According to r2SCAN+rVV10, P21/c-phase ZrO2 with 6.25% of the cation sites taken by Sc and 3.12% of the anion sites taken by Cl (stress-free, Zr30Sc2O62Cl2 SQS supercell, one configuration) (remark: not checked against measurements) has a shortest edge length of the pseudo-cubic unit cell of 5.139 angstrom, a length of the middle pseudocubic axis of 5.254 angstrom and a length of the longest pseudocubic cell edge of 5.274 angstrom.
At the r2SCAN ΔSCF on r2SCAN+rVV10 geometries level, a C atom (bonded to 3 H and N; C-N 1.43 Å; one of 7 alike) of intact adsorbed Sn(NMe2)4 on bare monoclinic ZrO2(-111) (coverage 0.75 per nm²) (remark: not checked against measurements) shows a ΔBE(C 1s) relative to C bound to 3 H and N in TDMASn vapor of -0.87 eV, an initial-state C 1s CLS (ref.: C bonded to 3 H and N in gas-phase Sn(NMe2)4) of 0.31 eV and a final-state (screening) part of the C 1s shift relative to C bonded to 3 H and N in gaseous Sn(NMe2)4 of -1.18 eV.
According to r2SCAN meta-GGA, an added Ga atom in a-Cu50Zr50 (relaxation started from the biggest holes in the network, averaged over sites) (remark: a learned potential made the glass) has a q_Bader(Ga) at the lowest-barrier saddle point of -1.08 e, an atoms-in-molecules (AIM) volume of Ga at the saddle of the easiest diffusion jump of 19.8 Å3, a magnetic moment of Ga at the easiest hop's saddle of 0 μB and a distance from Ga to its nearest atom at the easiest hop's saddle of 2.38 angstrom.
At the DFT (PBEsol) level, a cluster of 5 Nb atoms on pristine, unpassivated wurtzite ZnO(10-10) (lowest-energy isomer identified, without surface reaction) (remark: the same calculation in r2SCAN+rVV10 missed its lab check; a larger cell may hold a lower, longer shape; rests on an intact structure that is metastable against reacting with the surface) shows a −E_form per atom of the adsorbed cluster, relative to isolated adatoms (positive = stable) of 1.86 eV, a detachment energy of one atom to an isolated adatom of 2.48 eV and a formation energy per atom with respect to bulk metal of 1.92 eV.
At the HSE06 at r2SCAN's lattice level, the vacancy-hydrogen pair (V_O–H_i) in alpha-quartz germanium dioxide (P3121, No. 152) (charge +1, C1 symmetry, local vibrational mode: the 2nd highest of 4, a bend or wag of H across its bond to O) shows a mode frequency (harmonic) of 1288 1/cm.
At the ωB97X-D3(BJ) level, the reactant-side complex (gas-phase ligand exchange, MoHCl3 + SiH4 → MoH2Cl2 + SiH3Cl) (spin triplet) shows a Si-Cl bond distance (bond that forms during the reaction) of 3.46 angstrom and a bond order (Mayer) of the Si–Cl bond formed on going from reactants to products of 0.00.
According to HSE06 ΔSCF on r2SCAN geometries, the tellurium-hydrogen pair (Te_P–H_i) in 3C-gallium phosphide (charge 0, atom: Ga with 1 H at 1.62 Å, 3 P at 2.34 Å and 1 Te at 3.03 Å, 1.6 Å from the defect) (remark: such values missed their lab check, which had only other elements; one k-point can split like atoms by about 0.3 eV) has a Ga 2p BE shift vs. pristine crystal of -0.47 eV.
At the transition-state theory on HSE06-D3(BJ)//r2SCAN+rVV10 level, the reaction BCl3(g) → BCl2* + Cl* (dissociative adsorption) at the two atoms of the upper terrace's last dimer (bare Si and bare Si) on otherwise H-saturated Si(001)(2×1) containing rebonded SB steps (A = 4.73 nm² per surface cell) (remark: r2SCAN+rVV10 missed its lab check on barriers; a bare dimer is flat rather than buckled in some state; a barrierless path may exist) shows a log rate (base 10, s⁻¹ per free site) with the gas at 1 Torr as the initial state, at 600 °C of 4.3, a log rate (base 10, s⁻¹ per free site) with the gas at 1 Torr as the initial state, at 800 °C of 4.1 and a log rate (base 10, s⁻¹ per free site) with the gas at 1 Torr as the initial state, at 1000 °C of 3.9.
At the HSE06 hybrid DFT level, Fe on Ga's site with added H near the interface of amorphous SiO2 on amorphous InGaZnO4 (2.6 Å into the amorphous InGaZnO4 from interface 1) (remark: one site in one model; includes a wider rearrangement of the stack; not checked against measurements) shows a H binding energy relative to interstitial H 6.0 Å into a-InGaZnO4, positive if bound, E_F at the VBM of a-InGaZnO4 of 0.11 eV.
At the HSE06-D3(BJ)//r2SCAN+rVV10 level, the etch reaction LaCl3(s) + dmpe(g) → LaCl3(dmpe)(g) (dmpe = 1,2-bis(dimethylphosphino)ethane) of LaCl3 bulk (P63/m) (remark: only r2SCAN+rVV10 has a lab check's verdict) shows an overall reaction energy, normalised to the number of atoms removed of 1.55 eV.
According to RPBE, an O dangling bond (backed by two Hf) near the interface of amorphous HfO2 on monolayer MoS2 (1.2 Å into the amorphous HfO2 from interface 1, total charge 0, reaction: O-H + H′2 → O-H′ + HH′) (remark: one path at one site in one model; not checked against measurements) has a forward barrier height of 1.12 eV, an energy of the transition state relative to the final state of 1.12 eV and an E_FS − E_IS of 0.00 eV.
At the r2SCAN on PBEsol geometries level, randomly distributed substitutional Mo on Sc sites in cubic scandium trialuminide (Al3Sc) (Pm-3m, No. 221) (12.0 defects per 100 lattice sites, i.e. 48% of the Sc sublattice) shows an approximate percentage of the projected density of states at E_F on Sc atoms of 22 %, an approximate percentage of the projected density of states at E_F on Al atoms of 15 % and an approximate percentage of the projected density of states at E_F on Mo atoms of 64 %.
According to HSE06 ΔSCF on r2SCAN+rVV10 geometries, a Zr atom (in C7H12NOZr; bonded to O, N and 5 C, and to O of the surface) of the adsorbed product of the step O-Zr(C5H5)(NMe2)2* + H2O → O-Zr(C5H5)(NMe2)(OH)* + HNMe2 (earlier: ZrCp(NMe2)3 binds at O-H and loses NMe2 as HNMe2) on OH-terminated amorphous Ta2O5 (4.7 OH nm⁻²) (θ = 0.79 nm⁻²) (remark: its lab check passed, but had no case like this; one small patch, and a learned potential made the glass; the surface is metastable, as it has a lower form; its calibration, in a metal, may not carry over; the product may have lower forms; less sure for a transition metal in a compound) has a Zr 3d5/2 binding energy (referenced to the vacuum level of the adsorbate-free surface, calibrated to one measured line) of 185.81 eV.
At the DD-PBE0 on HSE06 geometries level, vanadium replacing silicon paired with a fluorine interstitial defect in 4H-silicon carbide (4H polytype, charge -1, spin 1/2, on the hexagonal site of Si, about Cs symmetry, nucleus: V with 1 F at 1.89 Å and 4 C at 1.99 to 2.03 Å, part of the defect and with the most spin) (remark: transition-metal guests' couplings missed their lab check; a mean over unlike nuclei or directions; the orbital term is left out, and may be large) shows an isotropic ⁵¹V hyperfine coupling constant of -68.7 MHz and a b(⁵¹V) (A_∥ = a + 2b) of -88.8 MHz.
According to DD-r2SCAN, strontium replacing hafnium (SrHf) in ferroelectric orthorhombic hafnium oxide (total magnetic moment 0 μB for q = 0 and 1 μB for q = -1) (remark: a lower electronic state was found; one charge is never the lowest (negative U); such barriers missed their lab check, and real ones can be far lower) has a classical hole capture barrier at charge -1 from the configuration coordinate diagram of 0.21 eV.
According to HSE06 hybrid DFT, ZrO2 (polar orthorhombic, No. 29) doped with Mg and W on 6.25% and 6.25% of the cation sites respectively (unstressed, one Zr28Mg2W2O64 special quasi-random structure, single-domain, long axis labelled 1, positive 3 along the polarization relative to the fluorite parent phase) (remark: not checked against measurements) has a C44 of 82 GPa, a C55 of 65 GPa and a C66 of 105 GPa.